{"compound": "α-quartz SiO2", "system": "complex of an As dopant on a Si site and a C dopant on an O site (As_Si–C_O), total magnetic moment 0 μB for q = -1 and 1 μB for q = -2, metastable configuration at q = -1", "method": "DD-r²SCAN", "remark": "it has rearranged away from the named sites; one charge is never the lowest (negative U); the pair isn't bound at some charges; from an extrapolated curve; such barriers missed their lab check, and real ones can be far lower", "E_b (Marcus), electron capture, q = -1 [eV]": 0.15}
{"compound": "Si", "system": "Si self-interstitial (Si_i), total magnetic moment 1 μB for q = +1 and 0 μB for q = 0, metastable configuration at q = 0", "method": "HISS", "remark": "one charge is never the lowest (negative U); one vibration describes it poorly; such barriers missed their lab check, and real ones can be far lower", "E_b (Marcus), electron capture, q = +1 [eV]": 0.02, "Marcus barrier for hole capture in charge state 0 [eV]": 0.25}
{"compound": "monoclinic ZrO2", "space_group": "P21/c, monoclinic", "system": "Sr dopant on a Zr site (Sr_Zr), total magnetic moment 0 μB for q = 0 and 1 μB for q = -1, metastable configuration at q = 0", "method": "HSE", "remark": "one charge is never the lowest (negative U); the carrier changes its orbital on the way; the host also self-traps holes; from an extrapolated curve; such barriers missed their lab check, and real ones can be far lower", "Marcus barrier for hole capture in charge state -1 [eV]": 0.27}
{"compound": "monoclinic HfO2", "space_group": "P21/c", "system": "C on O's site next to Sn on Hf's site, on the O site with 4 Hf neighbours at a mean 2.20 Å, net spin 1 μB at charge -1 and 0 μB at charge -2", "method": "HSE", "remark": "one charge is never the lowest (negative U); the host also self-traps holes; such barriers missed their lab check, and real ones can be far lower", "Marcus barrier for hole capture in charge state -2 [eV]": 1.06}
{"compound": "4H-SiC", "system": "complex of a missing Si atom and interstitial H (V_Si–H_i), Si_h site, net magnetic moment 1 μB when the charge is 0 and 2 μB when it is -1", "method": "HISS", "remark": "may be a broken-symmetry spin state; the spin is unsure; such barriers missed their lab check, and real ones can be far lower", "E_b (Marcus), electron capture, q = 0 [eV]": 1.27, "classical hole capture barrier at charge -1 from the configuration coordinate diagram [eV]": 1.50, "Marcus barrier for hole capture in charge state -1 [eV]": 1.75}